Compound & Space group & Functional & Remark & Heat of formation [eV atom⁻¹] \\
\hline
AlSnTe2 & P4/mmm & LDA & doubtful: it includes the strain energy of another functional's geometry & -0.18 \\
Ga$_2$AlPAs$_2$ & P3m1, #156 & PBE+SOC & doubtful: it includes the strain energy of another functional's geometry & -0.42 \\
YBiO$_4$ & I4$_1$/amd, #141 & PBE & - & -1.86 \\
W$_2$MoS$_9$ & Cmmm, #65 & WC & - & -0.20 \\
MnFePd$_6$ & P4/mmm, #123 & optB86b-vdW & - & -0.14 \\
Hf$_5$GaSn$_3$ & P6$_3$/mcm, #193 & SCAN & doubtful: it includes the strain energy of another functional's geometry & -0.57 \\
AlBN2 & Aem2 & LDA & doubtful: it includes the strain energy of another functional's geometry & -1.27 \\
TaTiIr$_4$ & F$\bar{4}$3m, #216 & PBEsol & - & -0.28 \\
WCoGe & P$\bar{6}$2m, #189 & LDA & doubtful: it includes the strain energy of another functional's geometry & -0.02 \\
KLaSn$_2$O$_6$ & P4/mmm, #123 & PBE & - & -2.14 \\
Li$_2$AuGe & F$\bar{4}$3m, #216 & PET-MAD-S 1.6 (machine-learned potential) & - & -0.49 \\
In$_2$GaAlP$_4$ & P3m1, #156 & PBEsol & - & -0.32 \\
Ge$_4$SSe$_2$Te & Pm, #6 & LDA & doubtful: it includes the strain energy of another functional's geometry & -0.18 \\
Li$_3$Pd & I4/mmm, #139 & PBEsol & - & -0.25 \\
Si$_2$CGe & Pmn2$_1$, #31 & PET-OMAD-S (machine-learned potential) & - & 0.12 \\
PbCd2SeTe2 & Cm & SevenNet-0 (machine-learned potential) & - & -0.47 \\